Computed values

## bare (-111)-oriented monoclinic HfO₂ surface, ordered monolayer of the thiol C12H26S (R-SH → RS* + H*, R = dodecyl, H* on a surface anion)
rev-vdW-DF2 results
remark: this kind of calculation missed its lab check; at one density or more, protons moved, so the layer isn't quite the equation's product
packing density with the lowest energy per molecule (out of 2.29 and 4.58): 2.29 molecules/nm²

## clean TiN(100) surface, ordered monolayer of the carboxylic acid C11H5F17O2 (R-COOH → RCOO* + ½ H2, R = 1H,1H,2H,2H-perfluorodecyl)
BEEF-vdW on rev-vdW-DF2 geometries results
remark: this kind of calculation missed its lab check
packing density with the lowest energy per molecule (out of 2.8, 3.2 and 3.74): 3.20 molecules/nm²

## clean Cu₂O(111) surface, ordered monolayer of the amine C8H19N (R-NH2 → RNH2*, R = octyl)
r2SCAN+rVV10 on rev-vdW-DF2 geometries results
remark: this kind of calculation missed its lab check; a non-stoichiometric surface may be more stable; at one density or more, not every molecule is bonded to the surface; at one density or more, includes a rearrangement of the surface
packing density with the lowest energy per molecule (out of 3.23 and 4.84): 3.23 molecules/nm²

## bare Cu(111), ordered monolayer of the alkyne C12H5F17 (R-C≡CH → RCC* + ½ H2, R = 1H,1H,2H,2H-perfluorodecyl)
rev-vdW-DF2 results
remark: this kind of calculation missed its lab check
packing density with the lowest energy per molecule (out of 2.6, 3.04 and 3.64): 3.04 molecules/nm²

## bare W(110), ordered monolayer of the phosphonic acid C12H11O3P (R-PO(OH)2 → RPO3H* + ½ H2, R = biphenyl-4-yl)
r2SCAN+rVV10 on rev-vdW-DF2 geometries results
remark: this kind of calculation missed its lab check
packing density with the lowest energy per molecule (out of 3.54, 4.04 and 4.72): 4.72 molecules/nm²

## TiO₂ (anatase, (101) surface, no adsorbates), ordered monolayer of the thiol C11H24OS (R-SH → RS* + H*, R = 11-hydroxyundecyl, H* on a surface anion)
rev-vdW-DF2 results
remark: this kind of calculation missed its lab check; at one density or more, protons moved, so the layer isn't quite the equation's product
packing density with the lowest energy per molecule (out of 2.58, 3.45 and 5.17): 2.58 molecules/nm²

## unmodified cobalt (0001), ordered monolayer of the thiol C11H24OS (R-SH → RS* + ½ H2, R = 11-hydroxyundecyl)
BEEF-vdW on rev-vdW-DF2 geometries results
remark: this kind of calculation missed its lab check
packing density with the lowest energy per molecule (out of 3.81, 4.76 and 5.44): 3.81 molecules/nm²

## bare monoclinic ZrO2(-111), ordered monolayer of the amine C8H19N (R-NH2 → RNH2*, R = octyl)
BEEF-vdW on rev-vdW-DF2 geometries results
remark: this kind of calculation missed its lab check
packing density with the lowest energy per molecule (out of 2.25 and 4.51): 2.25 molecules/nm²

## (0001) plane of low quartz (α-SiO₂) with a silanol number of 9.7 OH/nm² (all geminal), ordered monolayer of the aminosilane C10H17NSi (O-H* + R-SiMe2(NMe2) → O-SiMe2R* + HNMe2, R = phenyl)
rev-vdW-DF2 results
remark: this kind of calculation missed its lab check; at one density or more, includes a rearrangement of the surface
packing density with the lowest energy per molecule (out of 1.95, 2.44 and 3.25): 1.95 molecules/nm²

## unmodified ruthenium (0001), ordered monolayer of the phosphonic acid C8H19O3P (R-PO(OH)2 → RPO3H* + ½ H2, R = octyl)
r2SCAN+rVV10 on rev-vdW-DF2 geometries results
remark: this kind of calculation missed its lab check
packing density with the lowest energy per molecule (out of 3.17, 3.97 and 4.54): 4.54 molecules/nm²

## unmodified molybdenum (110), ordered monolayer of the alcohol C12H26O (R-OH → RO* + ½ H2, R = dodecyl)
rev-vdW-DF2 results
remark: this kind of calculation missed its lab check
packing density with the lowest energy per molecule (out of 3.58, 4.09 and 4.77): 3.58 molecules/nm²

## bare (001)-oriented monoclinic WO₃ surface, ordered monolayer of the phosphonic acid C12H24F3O3P (R-PO(OH)2 → RPO3H* + H*, R = 12,12,12-trifluorododecyl, H* on a surface anion)
optB88-vdW on rev-vdW-DF2 geometries results
remark: this kind of calculation missed its lab check; at one density or more, protons moved, so the layer isn't quite the equation's product
packing density with the lowest energy per molecule (out of 1.84 and 3.69): 3.69 molecules/nm²

## bare Ag(111), ordered monolayer of the carboxylic acid C19H38O2 (R-COOH → RCOO* + ½ H2, R = octadecyl)
r2SCAN+rVV10 on rev-vdW-DF2 geometries results
remark: this kind of calculation missed its lab check
packing density with the lowest energy per molecule (out of 3.97, 4.63 and 5.56): 5.56 molecules/nm²

## unmodified gold (111), ordered monolayer of the phosphonic acid C4H11O3P (R-PO(OH)2 → RPO3H* + ½ H2, R = butyl)
rev-vdW-DF2 results
remark: this kind of calculation missed its lab check; without the herringbone reconstruction
packing density with the lowest energy per molecule (out of 3.43, 3.92 and 4.58): 4.58 molecules/nm²

## clean α-Al₂O₃(0001) surface, ordered monolayer of the thiol C12H23F3S (R-SH → RS* + H*, R = 12,12,12-trifluorododecyl, H* on a surface anion)
optB88-vdW on rev-vdW-DF2 geometries results
remark: this kind of calculation missed its lab check; at one density or more, includes a rearrangement of the surface; at one density or more, a surface atom has sunk, which raises the work function, and another form may be as low
packing density with the lowest energy per molecule (out of 2.56, 3.41 and 3.83): 3.41 molecules/nm²

## β-Si₃N₄(0001) terminated with 6.0 OH nm⁻² and 6.0 NH nm⁻², ordered monolayer of the silanetriol C6H8O3Si (O-H* + R-Si(OH)3 → O-Si(OH)2R* + H2O, R = phenyl)
r2SCAN+rVV10 on rev-vdW-DF2 geometries results
remark: this kind of calculation missed its lab check; the silanes aren't cross-linked
packing density with the lowest energy per molecule (out of 2 and 4): 2.00 molecules/nm²